Task: estimate the PBEsol result for Ge1 Mn1 Sm1 [P4/nmm] (lattice fixed to that of SmMnSi).
Answer: average nearest-neighbor distance 2.611 Å and ⟨d⟩ from the Ge site to its 4 NNs 2.433 Å

Q: What does rev-vdW-DF2 give for selenium [C2/m] (under 6 GPa) (remark: doubtful)?
A: The average nearest-neighbor distance is 2.303 Å and the mean radius of the first coordination shell around the selenium site is 2.303 Å.